First-principles data

Crystal & System & Theory & Remark & Result \\
\hline
(Y, Nb) co-doped SrTiO3 perovskite (1 Y and 1 Nb on Ti sites per 8 f.u.) & lowest-energy config. found, stress = 0, SG P1, pseudocubic a ≤ b ≤ c & DFT (PBEsol) & not checked against measurements; omits the quantum motion that keeps real SrTiO3 non-polar; includes local shifts around the defects & avg. Ti polar shift ∥ a 0.090 Å; average polar shift of Ti in the b direction 0.097 Å; average polar displacement of Ti along c 0.130 Å \\
TiO2 in the rutile structure with Y on 1 of the Ti sites and Cl on 1 of the O sites in 8 formula units & lowest-energy arrangement identified, zero stress, space group Cm (No. 8), axes of the ideal rutile cell with a ≤ b & DFT (LDA) & not checked against measurements; undoped rutile TiO2 comes out much too soft; includes local shifts around the defects & avg. Ti polar shift ∥ a 0.086 Å; average polar shift of Ti in the b direction 0.091 Å; average polar displacement of Ti along c 0.000 Å \\
TiO2/ZrO2 superlattice (rutile phase, (100) stacking) & stress-free P2 phase, 3/1 cation-plane repeat, a, b, c directions of ideal rutile & DFT (LDA) & not checked against measurements; undoped rutile TiO2 comes out much too soft & avg. Ti polar shift ∥ a 0.000 Å; average polar shift of Ti in the b direction 0.000 Å; average polar displacement of Ti along c 0.103 Å \\
Ruddlesden-Popper Sr3Ti2O7 with Ti-site Zr substitution (x = 1/2 per formula unit) & stress-free, space group C2, the ideal Ruddlesden-Popper cell's axes a ≤ b & r2SCAN+rVV10 & not checked against measurements; includes local shifts around the defects & avg. Ti polar shift ∥ a 0.000 Å; average polar shift of Ti in the b direction 0.000 Å; average polar displacement of Ti along c 0.007 Å \\
rutile TiO2 with 1 Nd for Ti and 1 interstitial H in 8 formula units & lowest arrangement found, stress-free, space group P1, the ideal rutile cell's axes a ≤ b & DFT (PBEsol) & not checked against measurements; the rutile cell is partly reconstructed; undoped rutile TiO2 comes out much too soft; includes local shifts around the defects & avg. Ti polar shift ∥ a 0.096 Å; average polar shift of Ti in the b direction 0.084 Å; average polar displacement of Ti along c 0.001 Å \\
TiO2 in the rutile structure with Gd on 1 of the Ti sites and F on 1 of the O sites in 8 formula units & energetically most favorable arrangement found, stress-free (P1), referred to the ideal rutile cell with a ≤ b & DFT (PBEsol) & not checked against measurements; undoped rutile TiO2 comes out much too soft; includes local shifts around the defects & avg. Ti polar shift ∥ a 0.028 Å; average polar shift of Ti in the b direction 0.029 Å; average polar displacement of Ti along c 0.010 Å \\
anatase TiO2 co-doped with 1 Sc and 1 Sb on Ti sites per 8 formula units & lowest in energy of the configurations sampled, Cm structure relaxed to zero stress, undistorted anatase axes a ≤ b & r2SCAN+rVV10 & not checked against measurements; includes local shifts around the defects & avg. Ti polar shift ∥ a 0.000 Å; average polar shift of Ti in the b direction 0.002 Å; average polar displacement of Ti along c 0.010 Å \\
perovskite-phase SrTiO3 with Zr occupying 1 of the Ti sites in 4 formula units & (111) film clamped to the lattice of SrRuO3, space group P1, pseudocubic axes a ≤ b ≤ c & DFT (LDA) & not checked against measurements; for one orientation of the dopants; omits the quantum motion that keeps real SrTiO3 non-polar; includes local shifts around the defects & avg. Ti polar shift ∥ a 0.007 Å; average polar shift of Ti in the b direction 0.015 Å; average polar displacement of Ti along c 0.062 Å \\
(Al, H) co-doped rutile TiO2 (1 Ti-site Al and 1 interstitial H in 8 f.u.) & lowest-energy configuration found, (001) film under -2% biaxial strain, space group P1, ideal rutile axes with a ≤ b & DFT (PBEsol) & not checked against measurements; undoped rutile TiO2 comes out much too soft; includes local shifts around the defects & avg. Ti polar shift ∥ a 0.029 Å; average polar shift of Ti in the b direction 0.011 Å; average polar displacement of Ti along c 0.048 Å; point-charge polarization with formal ionic charges 9.4 μC/cm² \\
anatase TiO2 with 1 Er for Ti and 1 interstitial H in 8 formula units & lowest arrangement found, stress-free, space group Cm, the ideal anatase cell's axes a ≤ b & r2SCAN+rVV10 & not checked against measurements; functionals disagree on whether it's polar; includes local shifts around the defects & avg. Ti polar shift ∥ a 0.000 Å; average polar shift of Ti in the b direction 0.042 Å; average polar displacement of Ti along c 0.035 Å \\
rutile-type TiO2 with 4 substitutional Y on the Ti sublattice and 2 vacancies on the O sublattice per 8-formula-unit cell & energetically most favorable arrangement found, stress-free (P1), referred to the ideal rutile cell with a ≤ b & DFT (PBEsol) & not checked against measurements; the rutile cell is probably only metastable; undoped rutile TiO2 comes out much too soft; includes local shifts around the defects & avg. Ti polar shift ∥ a 0.115 Å; average polar shift of Ti in the b direction 0.268 Å; average polar displacement of Ti along c 0.035 Å; point-charge polarization with formal ionic charges 29.9 μC/cm² \\
rutile TiO2 with 2 Sc for Ti and 1 Mo for Ti in 8 formula units & lowest arrangement found, stress-free, space group Imm2, the ideal rutile cell's axes a ≤ b & DFT (LDA) & not checked against measurements; undoped rutile TiO2 comes out much too soft; includes local shifts around the defects & avg. Ti polar shift ∥ a 0.038 Å; average polar shift of Ti in the b direction 0.038 Å; average polar displacement of Ti along c 0.000 Å \\
CaTiO3 in the perovskite structure with 1 H_i and 1 Ti-site Al per 8 f.u. & lowest-energy config. found, stress = 0, SG P1, pseudocubic a ≤ b ≤ c & r2SCAN+rVV10 & not checked against measurements; includes local shifts around the defects & avg. Ti polar shift ∥ a 0.008 Å; average polar shift of Ti in the b direction 0.015 Å; average polar displacement of Ti along c 0.044 Å \\
perovskite-type SrTiO3 in which lanthanum replaces 1 of the strontium atoms and aluminum replaces 1 of the titanium atoms in 4 formula units & (001) thin film with +2% in-plane biaxial strain, most stable arrangement tested, P1 phase, a ≤ b in pseudocubic notation & r2SCAN+rVV10 & not checked against measurements; functionals disagree on how polar it is; for one orientation of the dopants; omits the quantum motion that keeps real SrTiO3 non-polar; includes local shifts around the defects & avg. Ti polar shift ∥ a 0.054 Å; average polar shift of Ti in the b direction 0.029 Å; average polar displacement of Ti along c 0.007 Å \\
perovskite-phase SrTiO3 with Sn occupying 6 of the Ti sites in 8 formula units & single SQS, zero stress, space group P21, pseudocubic axes with a ≤ b ≤ c & DFT (LDA) & not checked against measurements; omits the quantum motion that keeps real SrTiO3 non-polar; includes local shifts around the defects & avg. Ti polar shift ∥ a 0.000 Å; average polar shift of Ti in the b direction 0.094 Å; average polar displacement of Ti along c 0.000 Å; point-charge polarization with formal ionic charges 4.0 μC/cm² \\
TiO2 in the rutile structure with Sn occupying 1 of the Ti sites in 8 formula units & coherent (110) epitaxy on SnO2, film symmetry Cm, indexed on the ideal rutile cell with a ≤ b & DFT (PBEsol) & not checked against measurements; undoped rutile TiO2 comes out much too soft; includes local shifts around the defects & avg. Ti polar shift ∥ a 0.054 Å; average polar shift of Ti in the b direction 0.054 Å; average polar displacement of Ti along c 0.146 Å \\
(Zn, Nb) co-doped SrTiO3 perovskite (1 Zn and 2 Nb on Ti sites per 8 f.u.) & lowest-energy config. found, stress = 0, SG P1, pseudocubic a ≤ b ≤ c & DFT (PBEsol) & not checked against measurements; functionals give different space groups; omits the quantum motion that keeps real SrTiO3 non-polar; includes local shifts around the defects & avg. Ti polar shift ∥ a 0.035 Å; average polar shift of Ti in the b direction 0.040 Å; average polar displacement of Ti along c 0.053 Å \\
perovskite SrTiO3 with 3 Ba for Sr in 4 formula units & lowest arrangement found, (001) film at -1% biaxial strain, space group Pm, pseudocubic axes a ≤ b & DFT (PBEsol) & not checked against measurements; functionals give different space groups; for one orientation of the dopants; omits the quantum motion that keeps real SrTiO3 non-polar; includes local shifts around the defects & avg. Ti polar shift ∥ a 0.032 Å; average polar shift of Ti in the b direction 0.032 Å; average polar displacement of Ti along c 0.145 Å \\
Mg-doped anatase TiO2 with 1 Mg substituting for Ti and 1 oxygen vacancy per 8 formula units & lowest in energy of the configurations sampled, Cm structure relaxed to zero stress, undistorted anatase axes a ≤ b & DFT (PBEsol) & not checked against measurements; the anatase cell is probably only metastable; an anion lies between two sites, so this means little; includes local shifts around the defects & avg. Ti polar shift ∥ a 0.000 Å; average polar shift of Ti in the b direction 0.024 Å; average polar displacement of Ti along c 0.001 Å \\
perovskite-phase SrTiO3 with Hf occupying 1 of the Ti sites in 4 formula units & fully strained (001) epi film on SrVO3, SG P4, pc axes a ≤ b & r2SCAN+rVV10 & not checked against measurements; for one orientation of the dopants; omits the quantum motion that keeps real SrTiO3 non-polar; includes local shifts around the defects & avg. Ti polar shift ∥ a 0.000 Å; average polar shift of Ti in the b direction 0.000 Å; average polar displacement of Ti along c 0.119 Å \\
TiO2/SnO2 superlattice (rutile phase, (110) stacking) & 3 and 1 cation planes in turn, stress-free, space group P1, the ideal rutile cell's axes a ≤ b & DFT (PBEsol) & not checked against measurements; the rutile cell can't hold a distortion that may lower it; undoped rutile TiO2 comes out much too soft & avg. Ti polar shift ∥ a 0.033 Å; average polar shift of Ti in the b direction 0.033 Å; average polar displacement of Ti along c 0.017 Å \\
Sc-doped anatase TiO2 with 2 Sc substituting for Ti and 1 oxygen vacancy per 16 formula units & most stable configuration found, fully relaxed, Pm symmetry, ideal anatase axes, a ≤ b & DFT (LDA) & not checked against measurements; includes local shifts around the defects & avg. Ti polar shift ∥ a 0.000 Å; average polar shift of Ti in the b direction 0.003 Å; average polar displacement of Ti along c 0.003 Å; point-charge polarization with formal ionic charges 0.6 μC/cm² \\
In/F co-substituted anatase TiO2 with 1 In on the Ti sublattice and 1 F on the O sublattice per 8 f.u. & lowest arrangement found, stress-free, space group Cmm2, the ideal anatase cell's axes a ≤ b & DFT (LDA) & not checked against measurements; includes local shifts around the defects & avg. Ti polar shift ∥ a 0.000 Å; average polar shift of Ti in the b direction 0.000 Å; average polar displacement of Ti along c 0.046 Å; point-charge polarization with formal ionic charges 4.8 μC/cm² \\
rutile TiO2 supercell (8 formula units) containing 1 oxygen vacancy and 2 Y substituting for Ti & (110) film with in-plane lattice fixed to IrO2, most favorable arrangement found, space group Cm, No. 8, a ≤ b in the ideal rutile frame & DFT (PBEsol) & not checked against measurements; the rutile cell is partly reconstructed; functionals disagree on how polar it is; for one orientation of the dopants; undoped rutile TiO2 comes out much too soft; includes local shifts around the defects & avg. Ti polar shift ∥ a 0.096 Å; average polar shift of Ti in the b direction 0.031 Å; average polar displacement of Ti along c 0.000 Å \\